DFT results

RPBE gives Mo diffusing along the Rh(111)/TiN(111) CSL interface (N termination) (surface cell ratio 16:13, misorientation 13.9°, ε1 = -0.4% and ε2 = -0.4% in TiN) (remark: the same calculation in r2SCAN missed its lab check; an idealized interface) a relative energy of substitutional Mo, referenced to the most stable Mo state there of 0.00 eV and an energy of the Mo–vacancy pair on the Rh lattice sites above the Mo ground-state configuration there of 0.32 eV.